Simulation summary

- O + Sr system (two neutral atoms in free space), vs. Ecm, classical scattering on the repulsive part of V(r), lowest state found: scalar-relativistic LDA (remark: not checked against measurements) momentum-transfer cross section (at 100 eV) 2.58 Å², momentum-transfer cross section (at 300 eV) 1.59 Å², momentum-transfer cross section (at 1000 eV) 0.766 Å², momentum-transfer cross section (at 3000 eV) 0.340 Å²
- an isolated pair of neutral He and Ar atoms, lowest electronic state found, classical scattering by the repulsive part of the potential, by centre-of-mass energy: scalar-relativistic MP2 (remark: the same calculation in r2SCAN missed its lab check on noble gases' repulsion below 80 eV) momentum-transfer cross section (at 100 eV) 1.28 Å², momentum-transfer cross section (at 300 eV) 0.566 Å², momentum-transfer cross section (at 1000 eV) 0.191 Å², momentum-transfer cross section (at 3000 eV) 0.0552 Å²
- F + I system (two neutral atoms in free space), vs. Ecm, classical scattering on the repulsive part of V(r), lowest state found: scalar-relativistic Hartree-Fock (remark: not checked against measurements) momentum-transfer cross section (at 100 eV) 3.28 Å², momentum-transfer cross section (at 300 eV) 2.03 Å², momentum-transfer cross section (at 1000 eV) 0.985 Å², momentum-transfer cross section (at 3000 eV) 0.456 Å²
- Be + Ta system (two neutral atoms in free space), vs. Ecm, classical scattering on the repulsive part of V(r), lowest state found: scalar-relativistic MP2 (remark: not checked against measurements) momentum-transfer cross section (at 100 eV) 2.33 Å², momentum-transfer cross section (at 300 eV) 1.31 Å², momentum-transfer cross section (at 1000 eV) 0.613 Å², momentum-transfer cross section (at 3000 eV) 0.271 Å²
- Cr + Os system (two neutral atoms in free space), vs. Ecm, classical scattering on the repulsive part of V(r), lowest state found: scalar-relativistic r²SCAN (remark: not checked against measurements) momentum-transfer cross section (at 100 eV) 3.90 Å², momentum-transfer cross section (at 300 eV) 2.61 Å², momentum-transfer cross section (at 1000 eV) 1.53 Å², momentum-transfer cross section (at 3000 eV) 0.844 Å²
- an isolated pair of neutral Mo and Ir atoms, lowest electronic state found, classical scattering by the repulsive part of the potential, by centre-of-mass energy: scalar-relativistic r²SCAN (remark: not checked against measurements) momentum-transfer cross section (at 100 eV) 4.82 Å², momentum-transfer cross section (at 300 eV) 3.29 Å², momentum-transfer cross section (at 1000 eV) 1.97 Å², momentum-transfer cross section (at 3000 eV) 1.11 Å²
- Na + Pb system (two neutral atoms in free space), vs. Ecm, classical scattering on the repulsive part of V(r), lowest state found: scalar-relativistic Hartree-Fock (remark: not checked against measurements) momentum-transfer cross section (at 100 eV) 4.00 Å², momentum-transfer cross section (at 300 eV) 2.42 Å², momentum-transfer cross section (at 1000 eV) 1.22 Å², momentum-transfer cross section (at 3000 eV) 0.607 Å²
- Ga + Ag system (two neutral atoms in free space), vs. Ecm, classical scattering on the repulsive part of V(r), lowest state found: scalar-relativistic LDA (remark: not checked against measurements) momentum-transfer cross section (at 100 eV) 4.36 Å², momentum-transfer cross section (at 300 eV) 2.80 Å², momentum-transfer cross section (at 1000 eV) 1.52 Å², momentum-transfer cross section (at 3000 eV) 0.811 Å²
- Zr + I system (two neutral atoms in free space), vs. Ecm, classical scattering on the repulsive part of V(r), lowest state found: scalar-relativistic LDA (remark: not checked against measurements) momentum-transfer cross section (at 100 eV) 5.69 Å², momentum-transfer cross section (at 300 eV) 3.52 Å², momentum-transfer cross section (at 1000 eV) 1.90 Å², momentum-transfer cross section (at 3000 eV) 1.02 Å²
- an isolated pair of neutral Na and S atoms, lowest electronic state found, classical scattering by the repulsive part of the potential, by centre-of-mass energy: scalar-relativistic MP2 (remark: not checked against measurements) momentum-transfer cross section (at 100 eV) 2.45 Å², momentum-transfer cross section (at 300 eV) 1.36 Å², momentum-transfer cross section (at 1000 eV) 0.622 Å², momentum-transfer cross section (at 3000 eV) 0.245 Å²
- Ni + Hf system (two neutral atoms in free space), vs. Ecm, classical scattering on the repulsive part of V(r), lowest state found: scalar-relativistic r²SCAN (remark: not checked against measurements) momentum-transfer cross section (at 100 eV) 3.92 Å², momentum-transfer cross section (at 300 eV) 2.60 Å², momentum-transfer cross section (at 1000 eV) 1.54 Å², momentum-transfer cross section (at 3000 eV) 0.866 Å²
- Ca + Ba system (two neutral atoms in free space), vs. Ecm, classical scattering on the repulsive part of V(r), lowest state found: scalar-relativistic PBE0 (remark: not checked against measurements) momentum-transfer cross section (at 100 eV) 5.11 Å², momentum-transfer cross section (at 300 eV) 2.99 Å²
- an isolated pair of neutral Rh and Tl atoms, lowest electronic state found, classical scattering by the repulsive part of the potential, by centre-of-mass energy: scalar-relativistic LDA (remark: not checked against measurements) momentum-transfer cross section (at 100 eV) 5.54 Å², momentum-transfer cross section (at 300 eV) 3.65 Å², momentum-transfer cross section (at 1000 eV) 2.11 Å², momentum-transfer cross section (at 3000 eV) 1.19 Å²
- an isolated pair of neutral Zn and Bi atoms, lowest electronic state found, classical scattering by the repulsive part of the potential, by centre-of-mass energy: scalar-relativistic MP2 (remark: not checked against measurements) momentum-transfer cross section (at 100 eV) 4.80 Å², momentum-transfer cross section (at 300 eV) 3.14 Å²
- Sr + Zr system (two neutral atoms in free space), vs. Ecm, classical scattering on the repulsive part of V(r), lowest state found: scalar-relativistic r²SCAN (remark: not checked against measurements) momentum-transfer cross section (at 100 eV) 5.02 Å², momentum-transfer cross section (at 300 eV) 3.12 Å², momentum-transfer cross section (at 1000 eV) 1.64 Å², momentum-transfer cross section (at 3000 eV) 0.849 Å²
- P + Ti system (two neutral atoms in free space), vs. Ecm, classical scattering on the repulsive part of V(r), lowest state found: scalar-relativistic ωB97M-V (remark: not checked against measurements) momentum-transfer cross section (at 100 eV) 3.17 Å², momentum-transfer cross section (at 300 eV) 1.88 Å², momentum-transfer cross section (at 1000 eV) 0.850 Å², momentum-transfer cross section (at 3000 eV) 0.376 Å²